DFT results

With DFT-r2SCAN, we obtain for tetragonal Ca2 Co1 N1 Zn1 [P4/mmm, #123] an average imaginary part of the interband relative permittivity (800–2500 nm) of 25.

With DFT-r2SCAN, we obtain for monoclinic B1 Ca2 Rh2 [C2/c, #15] an average imaginary part of the interband relative permittivity (800–2500 nm) of 24.

Calculations on Ca2LaGe4 [Immm] with DFT-r2SCAN yield an average imaginary part of the interband relative permittivity (800–2500 nm) of 21.

Calculations on hexagonal In4 Rh2 Sc3 [P$\bar{6}$, #174] with DFT-r2SCAN yield an average imaginary part of the interband relative permittivity (800–2500 nm) of 27.

Calculations on Pd3Cu2Zn [P-3m1] with DFT-r2SCAN yield an average imaginary part of the interband relative permittivity (800–2500 nm) of 26.

Calculations on NbAuBi [I4/mmm] with DFT-r2SCAN yield an average imaginary part of the interband relative permittivity (800–2500 nm) of 27.

Calculations on tetragonal Co3 Ga2 Mo1 [P4/mmm, #123] with DFT-r2SCAN yield an average imaginary part of the interband relative permittivity (800–2500 nm) of 38.

With DFT-r2SCAN, we obtain for tetragonal Pd1 Ru2 Ti3 [P4/mmm, #123] an average imaginary part of the interband relative permittivity (800–2500 nm) of 32.